formula	space group	case	method	remark	result
Si	C2/m	neutral Si vacancy (site 4 of 4), 48-atom cell	DFT (LDA)	doubtful: the moment doesn't fit the electron count, so bands are partly filled on this k-mesh	net spin moment of the cell 0.710 μB; largest spin moment on one atom 0.110 μB
alpha-NaFeO2(11-20) surface	R-3m	7.6 Å film	DFT-PBE	not the ground state	mean distance to the nearest neighbour 1.994 Å; distance between the film's outermost nuclei 6.637 Å; shortest distance between two atoms 1.794 Å
W2C	P-31m	F-on-C substitution (site 1 of 2), 1 in 9	DFT-PBE	-	lattice constant a 5.337 Å; lattice constant c 4.716 Å; mean distance from the doped site to its 6 nearest neighbours 2.283 Å; change in volume per atom 2.089 %
NiAl	R-3m	Pd-on-Ni substitution, under +1.6% of biaxial strain in the (0001) plane ({111} on the underlying cubic axes), 1 in 16	DFT-PBEsol	doubtful: it includes the strain energy of another functional's geometry	substitution energy -0.64 eV